DFT results

DFT-HSE06 predicts that interstitial H next to interstitial H in HfO2 [Pca21] has an E(2+/0) - E_VBM of 3.83 eV, an E_CBM - E(2+/0) of 2.25 eV, an E(0/2-) - E_VBM of 4.08 eV and an E_CBM - E(0/2-) of 2.01 eV.